Simulation summary

Formula; Symmetry; Method; Remark; Result
titanium tantalum oxide Ti₅TaO₁₂; C2/m; r2SCAN+U; -; "elastic stiffness C44 90.2 GPa; elastic stiffness C55 164 GPa; elastic stiffness C66 83.2 GPa; elastic stiffness C15 -7.3 GPa; elastic stiffness C25 71.7 GPa; elastic stiffness C35 1.5 GPa"
strontium europium osmium oxide Sr₂EuOsO₆; P2₁/c; DFT (r2SCAN); -; E_f -2.56 eV per atom
C6H6O3; P-1; r2SCAN+rVV10 shifted to the HSE06 gap; -; "long-wavelength refractive index 1.78; electronic dielectric constant 3.18; RI at 589 nm 1.84; long-wavelength birefringence 0.552; birefringence (λ = 589 nm) 0.636; Abbe number 18"
scandium osmium chloride Sc₄OsCl₄; C2/c; DFT (r2SCAN); -; "electron effective mass at 23° from the normal to the ab plane 3.4 m0; electron effective mass me* along the b direction 5.0 m0; electron effective mass me* at 5° to [101̄] 6.4 m0"
Pm₂CePN₅; I4/mcm; r2SCAN shifted to the HSE06 gap; 4f levels left out; "computed onset energy in excess of the band gap Eg 0.13 eV; direct absorption edge (α = 10 μm⁻¹) 1.38 eV; α_dir(589 nm) 40 per μm; η_max of an ideal 0.5 μm thick solar cell (direct transitions only) 28.1 %"
rubidium chromium fluoride RbCrF₅; Pmc2₁; r2SCAN+U; -; "average Bader charge of Rb 0.94 e; average Bader charge of Cr 2.32 e; average Bader charge of F -0.65 e"
palladium zinc antimonide Pd₆ZnSb; P4/mmm; DFT (r2SCAN); -; "elastic stiffness C11 201 GPa; elastic stiffness C12 147 GPa; elastic stiffness C13 153 GPa; elastic stiffness C33 193 GPa; elastic stiffness C44 71.4 GPa; elastic stiffness C66 63.1 GPa"
Sn₂S₃O₁₂; P1̄; DFT (r2SCAN); -; "number of 5s electrons per tin atom in filled states 1.2; VBM-referenced center of mass of the occupied Sn 5s partial DOS -4.33 eV; number of 5p electrons per tin atom in filled states 0.9; VBM-referenced center of mass of the occupied Sn 5p partial DOS -6.24 eV; number of 3p electrons per sulfur atom in filled states 1.2; VBM-referenced center of mass of the occupied S 3p partial DOS -6.83 eV"
Ca₃Mg₂Au₄ intermetallic; C2/m; DFT (r2SCAN); -; volume per atom 23.7 Å³/atom
Ag₃Y₂SbSe₆; C2/m; DFT (r2SCAN); -; "electron DOS mass mde 1.1 m0; CB effective density of states at room temperature 2.7e+19 cm⁻³; energy of the next conduction band above the lowest one 0.72 eV; hole effective mass mh* 0.32 m0; hole density-of-states effective mass 0.84 m0; Nv at room temperature 1.9e+19 cm⁻³"
FeSnP₂O₈; P2₁/m; r2SCAN+U; -; "electron effective mass me* along the b direction 0.43 m0; electron m* at 15° relative to the c axis 0.75 m0; effective mass of electrons at an angle of 15° to the normal of the (100) plane 0.84 m0"
Sc₅Sb₄Te; I4/m; r2SCAN+rVV10; -; "ε2^inter(0.5 eV) 4.7; ε2^inter(0.75 eV) 7.7; ε2^inter(1 eV) 10; ε2^inter(1.25 eV) 11; ε2^inter(1.5 eV) 11; ε2^inter(2 eV) 13"